DFT results

## 2nd intermediate in Si-Sn cleavage with OH⁻(aq) as the etching species and the Si(OH)3-SnH3 cluster standing in for SiGeSn, 3 further explicit waters, etchant at 1 mol/L, associative path; at this point: with the bond broken and a new group on the center
B3LYP-D4/C-PCM results
r(Si–Sn_leaving): 4.572 Å

## initial intermediate in aqueous-phase Si–Sn bond breaking by HF2⁻ in the Si(OH)3–SnH3 cluster model of SiGeSn, 3 further explicit waters, etchant at 1 mol/L, associative path; at this point: adduct
B3LYP-D4/C-PCM results
r(Si–Sn_leaving): 2.854 Å
Si–F bond distance (new bond): 1.690 Å
bond angle between the newly attached and departing groups: 176 deg

## second transition state in the aqueous oxidation of the Si-Sn bond of Si(OH)3-SnH3 (a cluster model of SiGeSn) by H2O2, 3 further explicit waters, etchant at 1 mol/L, multistep oxidation; at this point: Si-Sn breaks and H transfer
B3LYP-D4/C-PCM results
r(Si–Sn_leaving): 2.834 Å
imaginary-mode frequency νi (magnitude): 457 cm⁻¹

## initial intermediate in aqueous-phase Si–Sn bond breaking by OH⁻ in the SiH3–SnH3 cluster model of SiGeSn, 3 further explicit waters, etchant at 1 mol/L, associative path; at this point: adduct
B3LYP-D4/C-PCM results
r(Si–Sn_leaving): 2.619 Å
Si–O bond distance (new bond): 1.898 Å
bond angle between the newly attached and departing groups: 86 deg